First-principles data

HSE predicts that tetragonal ordered Mg0.25Cd0.75Se in I-42m has a theoretical least direct gap of 1.99 eV, a density of 4.98 g/cm³ and an energy above competing phases of 3 meV/atom.
Meep, on r2SCAN predicts that Pr3Be4Si4 in Immm has a contrast of the mask's dense lines of 92.3 % and a mask's difference in best focus between two pitches of 9.9 nm.
HSE predicts that monoclinic HgAg2GeS4 in Pc has a theoretical band gap of 1.6 eV.
r²SCAN gives monoclinic ordered ZnSiAs0.5P1.5 in C2 a density of 3.77 g/cm³, an energy above competing phases of 4 meV/atom and a cohesive energy of 3.53 eV/atom.
phonons alone in r2SCAN, at 300 K gives Ti2GaC MAX phase in P63/mmc a mean free path of electrons at 300 K in r2SCAN, with any correction for spin-orbit coupling of 11.7 nm and a phonon-limited resistivity at 300 K in r2SCAN, with any correction for spin-orbit coupling of 14.70 μΩ cm.
r²SCAN gives BiSc3Se2 in C2/c a density of 6.15 g/cm³, an energy above competing phases of 65 meV/atom, a cohesive energy of 4.68 eV/atom and a states at Fermi level of 0.56 per eV per atom.
r²SCAN gives rhombohedral OsPr6O12 in R-3 (remark: 4f moments left out; the magnetic order is undecided) a net moment of 0.1 μB per atom.
HSE predicts that monoclinic MgBa2Si2O7 has a theoretical least direct gap of 6.47 eV.
HSE06, with r2SCAN's spin-orbit correction gives CdInSbTe in R3m a theoretical band gap in the photodiode of 0.50 eV.
r2SCAN+rVV10 predicts that alpha-GeTe in R3m has a mean linear thermal expansion at 300 K in the full quasi-harmonic approximation by r2SCAN of 15.5 10⁻⁶/K, a share of the positive part of the expansion at 300 K that modes with a negative Grüneisen parameter cancel, by r2SCAN of 3 %, a lowest thermal expansion in any direction at 300 K by r2SCAN of 8.1 10⁻⁶/K and a highest thermal expansion in any direction at 300 K by r2SCAN of 17.2 10⁻⁶/K. When GeTe (R3m) is measured, the linear thermal expansion coefficient is 23 10⁻⁶/K (298 K).
r²SCAN predicts that monoclinic RuHo3C4 in C2/m (spin-orbit: if heavy) has a phonon-limited resistivity at 300 K along the best direction in r2SCAN, with any correction for spin-orbit coupling of 47.27 μΩ cm, a ratio of the highest to the lowest resistivity by direction in r2SCAN, with any correction for spin-orbit coupling of 2.42, a phonon-limited resistivity at 77 K by Ziman's formula in r2SCAN, with any correction for spin-orbit coupling of 8.33 μΩ cm, a rise of the phonon-limited resistivity with temperature at 300 K in r2SCAN, with any correction for spin-orbit coupling of 0.420 % per K, a Drude lifetime of the electrons at 300 K of 7.63 fs and a plasma energy in r2SCAN of 3.12 eV.
r²SCAN gives the (100) surface of monoclinic Zr8O3N in C2/m a work function of 3.2 eV.
strained cells' levels (r2SCAN, without spin-orbit coupling) gives Ga2SnTe in I-42d a holes' deformation potential of 1.8 eV.
GGA-PBEsol predicts that Li3CaGa2 in Cmcm has a volume of 19 Å³ per atom.
r2SCAN+rVV10 gives In3PS3 in Cm a density of 4.26 g/cm³ and a cohesive energy of 3.55 eV/atom. Measurements on In3PS3 (cubic) find a density of 4.99 g/cm³.
Boltzmann equation in r2SCAN+rVV10 gives orthorhombic Y2BaTe4 in Pnma a share of the lattice thermal conductivity that is tunnelling between modes at 300 K by the Boltzmann equation in r2SCAN of 9.87 %, a ratio of the best direction's lattice thermal conductivity to the worst's at 300 K by the Boltzmann equation in r2SCAN of 2.35, a lattice thermal conductivity in its worst direction at 300 K by the Boltzmann equation in r2SCAN of 1.19 W/(m K), a mean width of the phonons, as a share of their frequency, at 300 K by the Boltzmann equation in r2SCAN of 1.31 % and a mean lattice thermal conductivity at 300 K by the Boltzmann equation in r2SCAN of 1.79 W/(m K).